(010)-oriented monoclinic Ga3AlSeTe5 surface (Cm), 4.1 Å film by r²SCAN+rVV10 -> electron affinity (EA) 3.9 eV
InAlPSb (Pmm2), neutral P-on-In antisite (site 2 of 3), 24-atom cell by mTASK -> M_tot per cell 0.000 μ_B, maximum local spin moment 0.002 μ_B
monoclinic BeZnHg3Te5 (Pm) by PET-OMAD-S (machine-learned potential) -> highest Gamma-point phonon wavenumber of the calculated cell 462.6 cm⁻¹, excess enthalpy over a mechanical mixture of R3m BeZn4Te5 and R3m BeHg4Te5 5.411 meV/atom
orthorhombic CaPbCu2As2F2 (Imma) by r2SCAN meta-GGA -> average DOS within approximately ±0.4 eV of the Fermi level 0.371 states/eV per atom, excess enthalpy over a mechanical mixture of P4/nmm CaCuAsF and P4/nmm PbCuAsF -0.925 meV/atom
hexagonal Hf2Co3Al (P6_3/mmc) by DFT (PBEsol) (remark: without LO-TO splitting) -> top zone-centre optical mode 409 cm⁻¹
hexagonal BaSrAg8Zn2 (P-6m2) by MACE-MPA-0 (machine-learned potential) -> Debye characteristic temperature from elastic data 188.4 K
(11-20)-oriented rhombohedral BaRh2Zn surface (R3m), 6.6 Å film by HSE06 hybrid DFT -> average DOS within approximately ±0.2 eV of the Fermi level 0.506 states/eV per atom
Sc4RuPd3 (P4/mmm), (110) surface, 6.8 Å film by DFT (PBEsol) -> average DOS within approximately ±0.2 eV of the Fermi level 0.760 states/eV per atom
(10-10)-oriented hexagonal MnNi5 surface (P-62m), 11.1 Å film by optB88-vdW -> average DOS within approximately ±0.2 eV of the Fermi level 1.462 states/eV per atom, spin polarization near the Fermi level -57.32 %, maximum local spin moment 3.125 μ_B
trigonal VTaCSe2 (P3m1), two-dimensional crystal, 1 layer by r²SCAN+D3(BJ) -> avg. NN distance r_NN 2.311 Å, vertical distance between the top and bottom atoms 5.683 Å, lattice constant a 3.226 Å
(10-11)-oriented rhombohedral LaY4Al2 surface (R-3m), 13.5 Å film by HSE12s -> average DOS within approximately ±0.2 eV of the Fermi level 1.058 states/eV per atom
(001)-oriented monoclinic Cs2PaF7 surface (C2/c), 7.0 Å film by DFT (PBEsol) -> ionization energy 7.7 eV
rhombohedral Hf2MoFe3 (R-3m), neutral point defect Fe_Hf, 24-atom cell, from the pure elements by SevenNet-0 (machine-learned potential) (remark: not the ground state) -> defect formation enthalpy ΔH_f 1.6 eV
orthorhombic Al2PAs (Pca2_1) by Hartree-Fock -> theoretical max. energy gap near E_F 6.660 eV, theoretical E_gap (HOMO-LUMO) 6.660 eV
CeRuSn (C2/m), (001) surface, 14.4 Å film by DFT (PBEsol) -> surface energy 1.3 J m-2
monoclinic La5Pt2 (C2/c) by DFT (PBEsol) -> theoretical bandgap 0.0 eV
monoclinic Ga2S3 (Cc), Te substituting for Ga (site 1 of 2), 1 in 24 by r2SCAN meta-GGA (remark: doubtful) -> theoretical max. energy gap near E_F 0.533 eV [measured: undoped Ga2S3 (Cc): band gap 3.4 eV]
monoclinic Ca3Cu2Al7 (C2/m), point defect Ag_Cu, 1 in 6 by MACE-MPA-0 (machine-learned potential) -> energy of substitution 0.2 eV
Rh8Pd (I4/mmm), (110) surface, 11.4 Å film by rVV10 -> WF 5.4 eV
rhombohedral NiIn4 (R-3m), point defect Mg_In (12-fold site), 1 in 28 by r2SCAN meta-GGA (remark: doubtful: the cells may differ in a second way, such as a distortion that only some of them made, so their differences needn't come from the stated change) -> average DOS within approximately ±0.4 eV of the Fermi level 0.417 states/eV per atom
hexagonal Ti2In (P6_3/mmc) by r2SCAN meta-GGA -> average DOS within approximately ±0.2 eV of the Fermi level 1.191 states/eV per atom
tetragonal BaPt2Zn2 (I4/mmm), neutral point defect Pt_i, 25-atom cell by HSE03 -> average DOS within approximately ±0.4 eV of the Fermi level 0.292 states/eV per atom
monoclinic Hf4TaSe10 (C2/m), neutral point defect Cu_i, 30-atom cell, from the pure elements by optB86b-vdW (remark: doubtful: it includes the strain energy of another functional's geometry) -> defect formation enthalpy ΔH_f 0.5 eV
Sc3Cu4Si2 (P-62m), neutral Si vacancy, 27-atom cell by rev-vdW-DF2 -> average DOS within approximately ±0.4 eV of the Fermi level 0.575 states/eV per atom
Sr4CuNi3Ge2Si2 (Fmm2) by MACE-MPA-0 (machine-learned potential) (remark: doubtful: the cell and its end members may not have kept one structure) -> excess enthalpy over a mechanical mixture of P4mm Sr2Ni2GeSi and P4mm Sr2Cu2GeSi 6.493 meV/atom
HfZr2VTe8 (P2/m), neutral Te vacancy (site 1 of 4), 24-atom cell by rVV10 -> average DOS within approximately ±0.4 eV of the Fermi level 0.410 states/eV per atom, spin polarization near the Fermi level 41.82 %, M_tot per cell 3.986 μ_B, maximum local spin moment 1.936 μ_B
tetragonal Ti6Fe4AlIn (I4/mmm) by r2SCAN meta-GGA -> atomic volume 14 Å³ per atom
orthorhombic VW4Si10 (Fmmm) by DFT (PBEsol) -> K_0 223 GPa
Sc10Sn3Sb3 (P-62m), neutral Sc-on-Sn antisite, 32-atom cell by DFT-LDA -> average DOS within approximately ±0.4 eV of the Fermi level 1.019 states/eV per atom
orthorhombic Zr2NbMoS8 (Imm2), neutral point defect V_S (site 1 of 4), 24-atom cell, from the pure elements by rMS-RPBEl (remark: doubtful: it includes the strain energy of another functional's geometry) -> defect formation enthalpy ΔH_f 2.3 eV
(100)-oriented orthorhombic Ti3PdAl2 surface (Cmmm), 3.8 Å film by HSE06 hybrid DFT -> average DOS within approximately ±0.2 eV of the Fermi level 0.846 states/eV per atom
monoclinic Mo5S7SeTe2 (Cm), two-dimensional crystal, 2 layers by rev-vdW-DF2 (remark: doubtful) -> electron affinity (EA) 4.3 eV